First-principles data

| Compound | Space group | Case | Theory | Computed energy band gap [eV] |
|---|---|---|---|---|
| RbCa2Cl5 | Immm, no. 71 | pressure: 6 GPa | ωB97X | 11.32 |
| Li2TaNbO6 | Imm2, no. 44 | - | MS0 | 3.10 |